First-principles data

Formula & Space group & Theory & Result \\
\hline
CClN & #129 & optB88-vdW & calculated lowest direct bandgap 5.975 eV \\
Rb2TiWN4 & #82 & HSE06 hybrid DFT & calculated lowest direct bandgap 2.821 eV; hole effective mass (harmonic mean over directions) 0.661 m0 \\